## rhodium silicide (RhSi) in Pnma, suspended 0.84 nm diameter [001]-oriented nanowire, modeled as a periodic Rh13Si13 cell of 26 atoms
PBEsol on rescaled r2SCAN geometries results
remark: this method missed its lab check on elements' work functions; partly reconstructed from the ideal cut
Φ: 4.71 eV

## dimolybdenum nitride (Mo2N) in I4_1/amd, suspended 0.93 nm diameter [100]-oriented nanowire, modeled as a periodic Mo16N8 cell of 24 atoms
PBEsol on rescaled r2SCAN geometries results
remark: this method missed its lab check on elements' work functions
Φ: 3.80 eV

## Rh(100) + 13.9 I/nm² (adsorbed on the bare surface), 1.15 nm² supercell
rev-vdW-DF2//r2SCAN+rVV10 results
remark: a rebuilt layer, which a real surface needn't reach; r2SCAN+rVV10 missed its lab check on level shifts; r2SCAN+rVV10's magnetism here may be an artefact
WF: 5.94 eV
modification-induced work function change, ΔΦ: 0.56 eV

## ditantalum nitride (Ta2N) in P-3m1, suspended (0001)-oriented film, 1.96 nm in thickness,, 12 atomic planes, both surfaces ending in Ta 1.26 Å above the adjacent N plane as cut
PBEsol on rescaled r2SCAN geometries results
remark: this method missed its lab check on elements' work functions
Φ: 5.00 eV

## acac adsorbates on Ni2Al3(10-11) with Al termination, 1.93 nm² cell, acac: acetylacetonate
rev-vdW-DF2 results
remark: the surface itself rearranges; at best metastable in rev-vdW-DF2; a forced packing, past saturation
work function at a coverage of 4.7 per nm²: 2.52 eV

## Si–Co–Si-terminated CoSi2(111) dosed from the pristine state to 16.4 adsorbed N per nm², 1.10 nm² supercell
RPBE//r2SCAN+rVV10 results
remark: a rebuilt layer, which a real surface needn't reach; r2SCAN+rVV10's magnetism here may be an artefact
WF: 4.42 eV
modification-induced work function change, ΔΦ: -0.63 eV

## Ru2Al3 in I4/mmm, suspended 0.44 nm diameter [110]-oriented nanowire, modeled as a periodic Al3Ru2 cell of 5 atoms
DFT (r2SCAN) results
remark: this method missed its lab check on elements' work functions; magnetic here, unlike the bulk, perhaps spuriously
Φ: 4.32 eV

## ZrN(100) slab, initially bare, with Br surface coverage of 1.2 atoms per square nanometre, 0.84 nm² supercell
rev-vdW-DF2//r2SCAN+rVV10 results
WF: 3.94 eV
modification-induced work function change, ΔΦ: 1.22 eV

## adlayer of cod on Al/Cu-terminated θ-CuAl2(101), 1.88 nm² cell, cod: 1,5-cyclooctadiene
rev-vdW-DF2 results
work function at a coverage of 0.5 per nm²: 4.38 eV
q_Bader per adsorbate (average, 0.5 nm⁻²): -0.67 e
work function at a coverage of 1.6 per nm²: 4.28 eV
q_Bader per adsorbate (average, 1.6 nm⁻²): -0.75 e
work function at a coverage of 2.1 per nm²: 4.30 eV
q_Bader per adsorbate (average, 2.1 nm⁻²): -0.87 e

## Co(0001) + 19.0 Cl/nm² (adsorbed on the bare surface), 0.63 nm² supercell
RPBE//r2SCAN+rVV10 results
remark: a lower structure may exist; a rebuilt layer, which a real surface needn't reach; its electronic state is in doubt; r2SCAN+rVV10 missed its lab check on level shifts
WF: 5.81 eV
modification-induced work function change, ΔΦ: 0.98 eV

## OsAl in Pm-3m, free-standing 0.64 nm thick (110) film, 3 atomic layers
DFT (r2SCAN) results
remark: this method missed its lab check on elements' work functions
Φ: 4.85 eV

## W(110) + 1.2 I/nm² (adsorbed on the bare surface), 0.85 nm² supercell
rev-vdW-DF2//r2SCAN+rVV10 results
remark: r2SCAN+rVV10 missed its lab check on level shifts
WF: 4.58 eV
modification-induced work function change, ΔΦ: -0.42 eV

## Cu3Al in Pmmn, suspended (010)-oriented film, 0.64 nm in thickness,, 5 atomic planes, both surfaces terminated by mixed Al-Cu layers, setting with b longer than a
DFT (r2SCAN) results
remark: this method missed its lab check on elements' work functions
Φ: 4.53 eV

## nickel (Ni) in Fm-3m, suspended (100)-oriented film, 1.73 nm in thickness,, 10-layer slab
r2SCAN on rescaled PBEsol geometries results
remark: this method missed its lab check on elements' work functions
Φ: 4.96 eV

## TaN in Fm-3m, free-standing 0.74 nm diameter [100] nanowire, 18 atoms per repeat, as Ta9N9
DFT (r2SCAN) results
remark: this method missed its lab check on elements' work functions
Φ: 3.49 eV

## ditungsten nitride (W2N) in I4_1/amd, suspended (001)-oriented film, 0.39 nm in thickness,, 6 atomic planes, both surfaces ending in W 0.14 Å above the adjacent N plane as cut
DFT (r2SCAN) results
remark: this method missed its lab check on elements' work functions
Φ: 3.42 eV